DFT results

formula; system; method; remark; initial-state Ga 1s binding-energy shift (relative to its element's mean in the defect-free film) [eV]; initial-state Ga 1s binding-energy shift (relative to the same atom without the defect) [eV]
amorphous InGaZnO4; "Ga atom (bonded to 4 O; 3.74 Å from the defect) at an O vacancy holding two H (charge 0; as two H on metals; the missing O was bonded to 3 In and 1 Zn; nearest metals In at 1.8 Å, Zn at 2.0 Å, In at 2.2 Å, In at 2.6 Å and Ga at 3.5 Å)"; r²SCAN; "not checked against measurements; a learned potential made the glass; includes a lasting rearrangement of the glass; with the core hole its sign may differ"; -0.05; -0.29